Simulation summary

reaction Ir(PF3)* → Ir* + PF3* on Si-terminated IrSi(011) (axes b < a < c) precovered with 10.2 P per nm², in-plane cell area 1.57 nm²; rev-vdW-DF2 (remark: this method missed its lab check on clean surfaces' barriers); Ea from the adsorbed reactant 1.64 eV; change in apparent activation energy relative to the clean surface, both measured from the gas phase -0.54 eV
gaseous GeMe2(CF3), name: dimethyl(trifluoromethyl)germanium; binary-encounter-Bethe (BEB) theory on G0W0 levels//ωB97X-D3(BJ) (remark: not checked against measurements); electron-impact total ionization cross section (TICS) at 70 eV 14.2 Å²; electron-impact total ionization cross section (TICS) at 100 eV 14.3 Å²; electron-impact total ionization cross section (TICS) at 200 eV 11.9 Å²; electron-impact total ionization cross section (TICS) at 500 eV 7.34 Å²; electron-impact total ionization cross section (TICS) at 1000 eV 4.54 Å²
amorphous In-Ga-Zn-O (In:Ga:Zn = 2:1:2), O atom (bonded to 1 Ga and 2 Zn; 2.95 Å from the defect) at two interstitial H from a split H2 (charge 0; as one H on metal and a hydroxyl; the metals nearest to either H are In at 1.9 Å, Zn at 2.4 Å, Zn at 2.4 Å, Zn at 2.5 Å and Zn at 2.5 Å); LAK on r²SCAN geometries (remark: such values missed their lab check; a learned potential made the glass); C_Q (e²qQ/h) of ¹⁷O -2.93 MHz
Zn_Ta in a-Ta40W35Si25, arithmetic mean over sites; DFT (r2SCAN) (remark: not checked against measurements; a learned potential made the glass; only 2 sites gave a value); substitution energy relative to bulk Zn and bulk Ta 1.10 eV
β-Si3N4 [P63/m, #176], Si antisite on the N site complexed with Mg at the Si position, charge -1, on the N site with 3 Si at 1.73 Å, atom: Si with 2 N at 2.11 to 2.71 Å, 2 Si at 2.18 to 2.19 Å and 1 Mg at 2.50 Å, part of the defect; r²SCAN ΔSCF (remark: such values missed their lab check; the frozen core may make Si's shifts 10 to 20% too large); ΔEB(Si 2p) relative to the perfect crystal -4.34 eV; initial-state component of the silicon 2p XPS chemical shift, referenced to the defect-free host -3.76 eV; screening contribution to the Si 2p binding-energy shift with respect to the pristine crystal -0.58 eV
wurtzite AlN [P63mc, #186], Zn at the Al position complexed with Ge at the Al position, charge +1, spin 1/2, about C1 symmetry, nucleus: N with 3 Al at 1.90 Å and 1 Zn at 2.22 Å, with the most spin; hybrid DFT (HSE06); ¹⁴N Fermi contact hyperfine constant 17.7 MHz; ¹⁴N anisotropic hyperfine constant b (A∥ = a + 2b) 29.3 MHz; e²Qq/h (¹⁴N) 5.35 MHz; asymmetry parameter of the electric-field-gradient (EFG) tensor 0.01; Voronoi spin population of the atom 0.612 electrons; s-projected spin magnetization within the atom's PAW sphere 0.014 electrons
O vacancy with added H and F near the interface of amorphous Al2O3 on β-Ga2O3(-201), 1.1 Å into the a-Al2O3 from interface 1; hybrid DFT (HSE06) (remark: one site in one model; its depth differs with its charge); total spin magnetisation in charge state +2 0.00 μB
a Si dangling bond (backed by three N) with added Cl near the interface of SiO2 on Si3N4 (model 2), 2.3 Å into the amorphous Si3N4 from interface 1; hybrid DFT (HSE06) (remark: one site in one model); total spin magnetisation in charge state 0 0.00 μB; closest-neighbor bond length of the Cl atom, to Si, charge state 0 2.028 angstrom; Q(Cl) from IAO analysis, charge state 0 -0.25 e
InSb-I, Gd at the In position; r²SCAN+rVV10 with HSE06 band edges (remark: this method missed its lab check); stable dopant charge state q (the only one) 0.00 e
lone Ga ad-atom on Ta(110); r²SCAN+rVV10 (remark: this method missed its lab check on metal adatoms); adsorption energy referenced to the isolated gas-phase atom (negative if bound) -3.696 eV
alpha-Al2O3 [R-3c, #167], Zr at the Al position complexed with Zn at the Al position, ground-state configuration in each charge state; HSEsol (remark: the supercell may bias an open shell's anisotropy; not checked against measurements); P_min (q = +1, EF at VBM), lowest principal value of the elastic dipole tensor Pij (P > 0 for expansion) 23.2 eV; intermediate principal component of the defect elastic dipole in charge state +1, Fermi energy at the valence-band maximum, positive for a defect that expands the host 25.5 eV; largest principal value of the elastic dipole tensor in charge state +1 with the Fermi level at the VBM (positive for lattice expansion) 27.6 eV
Si dangling bond back-bonded to two Si and one O near the HfSiO4/Si(001) interface, 0.6 Å into the Si from interface 2, the lower (001) face of Si against HfSiO4, total charge 0, reaction: Si-H + H′2 → Si-H′ + HH′; r²SCAN+rVV10 (remark: one path at one site in one model; the same calculation in HSE06 missed its lab check); EIS − [E(neutral passivated site) + E(H2, gas)] 0.05 eV; energy of the activated complex (ref. charge-neutral passivated site alone and free H2) 2.08 eV; ΔE of the final state (reference: passivated site alone at q = 0 and free H2) 0.04 eV
amorphous InGaZnO4 cooled from the melt at 3 K/ps, O atom (bonded to 2 In, 1 Ga and 1 Zn; to 1 In, 1 Ga and 1 Zn without the defect; 3.91 Å from the defect) at an O vacancy holding one H (charge -1; as H on metal; the missing O was bonded to 2 In and 1 Zn; nearest metals In at 1.8 Å, In at 1.9 Å, Zn at 2.2 Å, Ga at 3.3 Å and Zn at 3.5 Å); LAK on r²SCAN geometries (remark: such values missed their lab check; a learned potential made the glass; it may ionize in a larger cell; metals trap two of the electrons, and in HSE06 such forms are almost never as stable as charge +1); C_Q (e²qQ/h) of ¹⁷O 2.49 MHz
regular Si-Si bond near the SiO2/Si(001) interface (model 3), 1.6 Å into the Si from interface 1, total charge 0, reaction: Si-Si + H2S → Si-SH + H-Si; HISS (remark: one path at one site in one model; an end point may not be fully relaxed; the products have a lower arrangement; not checked against measurements); final-state energy relative to the isolated neutral site and gas-phase H2S 2.06 eV
SiH3OCH3* → CH3O* + SiH3* on HfSi(210) (Si-term., b < c < a); rev-vdW-DF2; d(O–Si) at the transition state for the bond being cleaved 2.20 angstrom; abs(ν_imag) at the TS, rigid slab 168 cm⁻¹; net adsorbate charge at the transition state from Bader analysis -0.92 e; zero-point vibrational energy correction to the forward reaction barrier -0.05 eV
the reaction Ni(CO)4* → Ni(CO)3* + CO* on Si-terminated NiSi2(111) precovered with 15.6 Ni per nm², 1.15 nm² cell; RPBE//rev-vdW-DF2 (remark: an adsorbed state may be short-lived; it may split as it lands; the saddle is mainly another motion than the bond's breaking); Ea from the adsorbed reactant 0.15 eV
the reactant complex of the gas-phase oxidative addition Rh(MeCp) + CH4 → RhH(MeCp)(CH3), triplet; PBE0-D3(BJ)//ωB97X-D3(BJ) (remark: not checked against measurements); enthalpy relative to the separated reactants at 298 K -44.2 kJ/mol
4H-SiC [P63mc], Ta on C's site, 4H polytype, quasi-cubic (k) C site, charge +3, Ta relaxed off the site, like an interstitial beside a vacancy, no free-carrier scattering, 1e20 defects/cm³, averaged over directions; r²SCAN + T-matrix and Boltzmann transport (remark: this method missed its lab check on dopants that give free carriers); κ_lat at 300 K with the defects modeled as pure mass disorder 134 W m⁻¹ K⁻¹
Mo4 cluster adsorbed on the clean (-111) surface of monoclinic ZrO2, lowest-energy non-flat-lying structure; r²SCAN+rVV10; minimum Mo–Mo distance within the cluster 2.19 angstrom; shortest bond length to surface O 2.13 angstrom; cluster net charge from Bader analysis 0.70 e; total Hirshfeld spin moment of the cluster 1.7 μB; cluster–support adhesion energy, E_adh (gas-phase cluster fixed in the adsorbed geometry as reference, positive for binding) 6.40 eV
polar o-HfO2 with 12.5% of the cations replaced by Tb and 3.12% of the O sites left vacant as compensation, unstressed, a single quasi-random Hf28Tb4O62 supercell, uniform P reversal in which polar and spacer layers trade places; r²SCAN+rVV10; mean anion travel with respect to the cation sublattice 0.481 angstrom; mean effective charge of an anion over its switching displacement -1.96 e
Zr [P63/mmc, #194], K diffusing by the vacancy mechanism, on the Zr sublattice, in a pair with one Zr vacancy; PBEsol on r²SCAN geometries (remark: the same calculation in r2SCAN missed its lab check on differences between solutes); Q with thermal equilibrium vacancies 2.52 eV; Ea for diffusion at constant cv 0.34 eV
Si0.5Ge0.5(100), with OH on each dimer's Si and H on its Ge, on alternate sides of the row, band of the bend of GeH bonded to three Si (2 modes per cell) at the reacting site after the step O-H* + MoO2Cl2 → O-MoO2Cl* + HCl, 1.2 nm² cell; r²SCAN+rVV10 (remark: one random arrangement of the alloy; the product may have lower forms); intensity-weighted band center in the harmonic approximation 565 cm⁻¹; vibrational wavenumber in the harmonic approximation with hydrogen exchanged for deuterium 428 cm⁻¹
IrO2 [P42/mnm, #136], interstitial P, most stable site, P next to 3 O, host Ir displaced off the lattice sites, P taken from P2 gas; r²SCAN+rVV10 on rescaled r²SCAN geometries (remark: not checked against measurements); dissolution energy neglecting zero-point vibrations 0.63 eV; solution energy with zero-point vibrational energy (ZPVE) evaluated at the r2SCAN level 0.72 eV
bare InP(110), etch step CH3F(g) → CH3 (on 1 P) + F (on 1 In) (CH3F breaking its C-F bond), 1.47 nm² cell; r²SCAN+rVV10; zero-point vibrational energy correction to the barrier from the adsorbed state -0.04 eV; zero-point correction to the apparent activation barrier, measured from the separated reactants -0.01 eV; zero-point energy change upon adsorption prior to reaction 0.04 eV; ZPVE correction to ΔE_rxn (product relative to separated reactants) -0.01 eV